DFT results

r²SCAN run on rhombohedral Sc4Pt3In intermetallic (R-3m) finished: bulk modulus K = 125 GPa
PET-OMAD-S (machine-learned potential) run on cubic gold bismuth arsenide (AuBiAs) (P213) finished: bulk modulus K = 83 GPa
PET-OMat-S (machine-learned potential) run on tetragonal MnFe7 intermetallic (I4/mmm) finished: bulk modulus K = 147 GPa
r²SCAN run on tetragonal zirconium molybdenum carbide (Zr3MoC4) (I4/mmm) finished: bulk modulus K = 255 GPa
MACE-MPA-0 (machine-learned potential) run on tetragonal NbMoCo6 intermetallic (P4/mmm) finished: bulk modulus K = 206 GPa
r²SCAN run on La2Zn5In3 (P-4m2) finished: bulk modulus K = 68 GPa
SevenNet-l3i5 (machine-learned potential) run on rhombohedral MnRuIrGa intermetallic (R3m) finished: bulk modulus K = 240 GPa
r²SCAN run on Fr3RbAu4 (Pmmm) finished: bulk modulus K = 14 GPa
SevenNet-0 (machine-learned potential) run on monoclinic TiPdAu6 intermetallic (C2/m) finished: bulk modulus K = 144 GPa
SevenNet-l3i5 (machine-learned potential) run on HgTlN3O6 (R3) finished: bulk modulus K = 15 GPa
r2SCAN+D3(BJ) run on cubic Ne (Fm-3m) finished: bulk modulus K = 4 GPa; vs experiment: Ne (solid): bulk modulus = 1.1 GPa (low-temperature solid)
PET-MAD-S 1.6 (machine-learned potential) run on hexagonal ordered Mg0.5Hg0.5Se (P-6m2) finished: bulk modulus K = 47 GPa